1. Ti4Ta3NbC8 (titanium tantalum niobium carbide) (P-1), neutral Ti antisite on the Ta site (site 1 of 2), 32-site supercell, all Δμ = 0 relative to the elemental phases: PBEsol energy of formation -0.48 eV
2. AgCu2I4 (silver copper iodide) (I-4), neutral Ag antisite on the Cu site (site 1 of 2), 35-site supercell, all Δμ = 0 relative to the elemental phases: r2SCAN+SOC (remark: doubtful: it includes the strain energy of another functional's geometry) energy of formation 0.03 eV
3. In3GaAl4Sb8 (indium gallium aluminum antimonide) (Pm), neutral Sb antisite on the In site (site 2 of 3), 32-site supercell, all Δμ = 0 relative to the elemental phases: HSE06 (remark: doubtful: it includes the strain energy of another functional's geometry) energy of formation 1.93 eV
4. Pb2HfRuO6 (lead hafnium ruthenium oxide) (I4/m), neutral Pb monovacancy, 30-site supercell, all Δμ = 0 relative to the elemental phases: PBEsol energy of formation 1.64 eV
5. Ga5AlAs3Sb3 (Pm), neutral Al antisite on the As site (site 2 of 3), 24-site supercell, all Δμ = 0 relative to the elemental phases: MACE-MPA-0 (machine-learned potential) energy of formation 1.36 eV
6. Ag5Pb2O6 (silver lead oxide) (P-31m), neutral O interstitial, 39-site supercell, all Δμ = 0 relative to the elemental phases: HSE06 (remark: doubtful: it includes the strain energy of another functional's geometry) energy of formation 1.43 eV
7. CrSnO2 (chromium tin oxide) (P63/mmc), neutral Sn antisite on the Cr site, 32-site supercell, all Δμ = 0 relative to the elemental phases: PBEsol energy of formation 1.67 eV
8. Hf2ZrTiSe8 (P3m1), neutral Se vacancy (site 4 of 8), 36-atom cell, from the pure elements: PET-OMat-S+D3(BJ) (machine-learned potential) energy of formation 3.37 eV
9. BaSrBiAt (R3m), neutral Sr monovacancy, 28-site supercell, all Δμ = 0 relative to the elemental phases: HSE06 energy of formation 3.76 eV
10. BaNiRuGe2 (barium nickel ruthenium germanide) (I-4m2), neutral Ge antisite on the Ni site, 25-site supercell, all Δμ = 0 relative to the elemental phases: PBEsol energy of formation 1.60 eV
11. Hf2CSe MAX phase, neutral Se antisite on the C site, 32-site supercell, all Δμ = 0 relative to the elemental phases: SevenNet-l3i5 (machine-learned potential) energy of formation 1.33 eV
12. Y6GaTe5 (yttrium gallium telluride) (C2/m), neutral Te monovacancy (site 2 of 3), 36-site supercell, all Δμ = 0 relative to the elemental phases: PBEsol energy of formation 3.69 eV
13. LiB6C (Amm2), neutral B monovacancy (site 2 of 5), 64-site supercell, all Δμ = 0 relative to the elemental phases: HSE06 (remark: doubtful: it includes the strain energy of another functional's geometry) energy of formation 5.82 eV
14. CdZn6Te7 (R3m), neutral Te vacancy (site 5 of 7), 42-atom cell, from the pure elements: BLYP+D3 (remark: doubtful: it includes the strain energy of another functional's geometry) energy of formation 3.03 eV
15. intermetallic LaRuSn (C2/m), neutral La monovacancy, 36-site supercell, all Δμ = 0 relative to the elemental phases: HSE06 (remark: doubtful: it includes the strain energy of another functional's geometry) energy of formation 4.83 eV
16. intermetallic Ta2NbMoCo8 (P3m1), neutral Ta monovacancy (next to 12 Co, 1 Mo and 3 Nb), 36-site supercell, all Δμ = 0 relative to the elemental phases: PET-OMat-S (machine-learned potential) energy of formation 2.53 eV
17. intermetallic In3Sn (P4/mmm), neutral Sn monovacancy, 32-atom cell, In-rich growth conditions: r2SCAN+D3(BJ) (remark: doubtful) energy of formation 0.29 eV
18. Ca6S5 (C2/m), neutral H interstitial, 33-atom cell, S-rich: HSE06 (remark: doubtful: it includes the strain energy of another functional's geometry) energy of formation -0.24 eV
19. La4Cu3S4O4 (Fmm2), neutral Cu vacancy (site 1 of 2), 30-atom cell, from the pure elements: MACE-MPA-0 (machine-learned potential) energy of formation 0.90 eV
20. MgCu4Zn3 (P4/mmm), neutral Zn vacancy (site 3 of 3), 32-atom cell, from the pure elements: PBEsol energy of formation 1.32 eV
21. Ta4NbCN4 (P3m1), neutral Ta monovacancy (site 2 of 4), 40-site supercell, all Δμ = 0 relative to the elemental phases: TPSS (remark: doubtful: it includes the strain energy of another functional's geometry) energy of formation 3.79 eV
22. C15 PuIr2, neutral Ir antisite on the Pu site, 24-atom cell, Pu-rich growth conditions: PET-OMat-S (machine-learned potential) energy of formation 4.91 eV
23. Ga2Al4P3As3 (Pm), neutral Ga antisite on the Al site (site 1 of 4), 24-site supercell, all Δμ = 0 relative to the elemental phases: PET-OMat-S+D3(BJ) (machine-learned potential) energy of formation 0.31 eV
24. intermetallic MgLaCoAl2 (P4/mmm), neutral Al antisite on the La site, 30-site supercell, all Δμ = 0 relative to the elemental phases: LDA (remark: doubtful: it includes the strain energy of another functional's geometry) energy of formation 2.66 eV
25. K2HSBr (P21/m), neutral Ne interstitial, 40-atom cell, from the pure elements: HSE06 energy of formation 0.45 eV
26. SrMg2Rh2 (I4/mmm), neutral Rh vacancy, 25-atom cell, from the pure elements: HSE06 (remark: doubtful: it includes the strain energy of another functional's geometry) energy of formation 0.72 eV
27. In4Ga4SSe7 (P1), neutral Se vacancy (site 7 of 7), 32-atom cell, from the pure elements: rVV10 (remark: doubtful: it relaxed to a cell whose proportions differ from the given one's by over 8%) energy of formation 1.91 eV
28. intermetallic MnNi2Al4 (R-3m), neutral Ni monovacancy, 28-site supercell, all Δμ = 0 relative to the elemental phases: LDA (remark: doubtful: it includes the strain energy of another functional's geometry) energy of formation 2.26 eV
29. GaAl3P2As2 (P3m1), neutral Al monovacancy (next to 1 As and 3 P), 32-site supercell, all Δμ = 0 relative to the elemental phases: r2SCAN+D4 energy of formation 5.00 eV
30. 2H-niobium diselenide, neutral Nb monovacancy, 24-atom cell, Se-rich growth conditions: r2SCAN+D3(BJ) energy of formation 1.65 eV
31. CsNiC2N2Br (I4/mmm), neutral N monovacancy, 28-site supercell, all Δμ = 0 relative to the elemental phases: PET-OMat-S (machine-learned potential) energy of formation 4.84 eV
32. Mg3Cd3S4Te2 (Pm), neutral Cd antisite on the Mg site (site 1 of 3), 48-site supercell, all Δμ = 0 relative to the elemental phases: vdW-DF-cx (remark: doubtful: it includes the strain energy of another functional's geometry) energy of formation 1.47 eV